r2SCAN meta-GGA predicts that intermetallic CaSc$_{8}$In$_{23}$ (P4/mmm, tetragonal) has a modulus of elasticity in shear of 28 GPa and a Young's modulus of 73 GPa.